Simulation summary

We ran r²SCAN on Cu₁₅Sb₄BTe₂₀ (space group P4̄) and found that its magnetic moment is 0.00 Bohr magnetons per atom.
We ran r²SCAN on Ca₁₆Hf₁₅TeO₄₈ (space group P1) and found that its magnetic moment is 0.00 Bohr magnetons per atom.
We ran r²SCAN+rVV10 on Th₅Au₂Bi (space group I4/mcm) and found that its magnetic moment is 0.08 Bohr magnetons per atom.
We ran r²SCAN on CoIr₃ (space group I4/mmm) and found that its magnetic moment is 0.66 Bohr magnetons per atom.
When Sc₆V₂₄C₂₅ (space group P4/m) is calculated with r²SCAN, the magnetic moment is 0.00 Bohr magnetons per atom.
We ran r²SCAN on Ni₆Cu₃Ga₂Si (space group Immm) and found that its magnetic moment is 0.00 Bohr magnetons per atom.
When KNa₁₁Rh₆F₃₆ (space group P1) is calculated with r²SCAN (remark: the magnetic order is undecided), the magnetic moment is 0.11 Bohr magnetons per atom.
We ran r²SCAN on HfIrZn₂ (space group Fm3̄m) and found that its magnetic moment is 0.00 Bohr magnetons per atom.
When Tl2ThBr6 (space group C2/c) is calculated with HSEsol, the magnetic moment is 0.00 Bohr magnetons per atom.
We ran r²SCAN on NdAl3C3 (space group P63/mmc) (remark: 4f moments left out) and found that its magnetic moment is 0.00 Bohr magnetons per atom.
When CsCdAs (space group P6̄m2) is calculated with r²SCAN+rVV10, the magnetic moment is 0.00 Bohr magnetons per atom.
We ran r²SCAN+U on Bi₂NiO₆ (space group P321) (remark: the magnetic order is undecided) and found that its magnetic moment is 0.22 Bohr magnetons per atom.
When Ge₂As₂Te₅ (space group R3m) is calculated with rev-vdW-DF2, the magnetic moment is 0.00 Bohr magnetons per atom.
When Sc13S16 (space group R-3m) is calculated with r²SCAN, the magnetic moment is 0.00 Bohr magnetons per atom.
When Ag₁₅Ge₂P₁₅N₃₂ (space group P2) is calculated with r²SCANh, the magnetic moment is 0.00 Bohr magnetons per atom.
We ran r²SCAN on Fe₅GaB₂ (space group I4/mcm) and found that its magnetic moment is 1.48 Bohr magnetons per atom.
We ran r²SCAN+rVV10 on Hf2NI2 (space group P-3c1) and found that its magnetic moment is 0.00 Bohr magnetons per atom.
When HfNb₃S₂ (space group P4mm) is calculated with r²SCAN+rVV10, the magnetic moment is 0.00 Bohr magnetons per atom.
When Fe22GaB6 (space group Fm-3m) is calculated with r²SCAN, the magnetic moment is 1.89 Bohr magnetons per atom.
When Nd₁₆O₂₅ (space group R3) is calculated with r²SCAN (remark: 4f moments left out; the magnetic order is undecided), the magnetic moment is 0.05 Bohr magnetons per atom.
We ran r²SCAN on LiCu₃O₄ (space group P2/m) (remark: the magnetic order is undecided) and found that its magnetic moment is 0.00 Bohr magnetons per atom.
When Sc₁₅Hf₆Hg₄Cd₂B₃₆ (space group C2/m) is calculated with r²SCAN, the magnetic moment is 0.00 Bohr magnetons per atom.
When CuMg₁₅Ni₁₆O₃₂ (space group I4/mmm) is calculated with HSE (remark: the magnetic order is undecided), the magnetic moment is 0.02 Bohr magnetons per atom.
We ran GGA-PBEsol on Ti₆TlB₁₁ (space group R3̄m) and found that its magnetic moment is 0.00 Bohr magnetons per atom.